DFT results

Crystal	Space group	System	Theory	Remark	Result
monoclinic TiSnPt₂S₈	C2/m, #12	biaxial ε_∥ = +3.6%, (001) plane	DFT-PBE	-	lattice constant a 12.30 Å; lattice parameter b 7.470 Å; length of lattice vector c 7.237 Å; mass per unit volume 4.942 g/cm^3; ⟨d_NN⟩ 2.444 Å; shortest bond length from Pt to its first coordination sphere 2.417 Å
Ge3Si3N8	R3	-3.6% biaxial strain in the (0001) plane, other dimensions held	GLLB-SC	-	theoretical E_g (direct) 5.425 eV
monoclinic Ta₂Nb₂V₂C₅N	Pm, #6	+2% biaxial strain parallel to (001), zero out-of-plane strain	DFT-PBEsol	-	near-Fermi-level density of states (DOS, window half-width ≈ 0.4 eV) 0.482 states/eV per atom; strain energy E_s 15.98 meV atom⁻¹; average in-plane stress (tensile positive) 11.45 GPa
ordered GeS₁.₅Se₀.₅	-	2D sheet, lattice parameters set to Sn₂S₃Se values	GLLB-SC	doubtful	average electron effective mass 0.38 m_e